DFT results

With PBEsol on HSE06 geometries, we obtain for an O vacancy with added F (charge +1; 1.0 Å into the amorphous SiO2 from the interface at the Ga face (0001) of GaN; nearest its centre are F at 0.0 Å, Si at 1.7 Å and Ga at 2.1 Å) in a stack of SiO2 on polar GaN surfaces (remark: atoms' shifts narrowly missed their lab check; one small model of the interface) a change in initial-state Ga 2p binding energy caused by the defect at one atom 3.1 Å from its centre of 0.85 eV, a change in initial-state O 1s binding energy caused by the defect at one atom 3.2 Å from its centre of 0.41 eV, a change in initial-state Ga 2p binding energy caused by the defect at one atom 3.2 Å from its centre of 0.46 eV, a change in initial-state Ga 2p binding energy caused by the defect at one atom 3.5 Å from its centre of 0.69 eV, a defect-induced chemical shift of the nitrogen 1s binding energy (initial state, one atom, lower-valued of 2 environments at 3.6 Å from the defect centre) of 0.49 eV and a defect-induced N 1s BE shift without final-state effects (one atom 3.6 Å from the defect center, higher signed value of the 2 site types there) of 0.59 eV.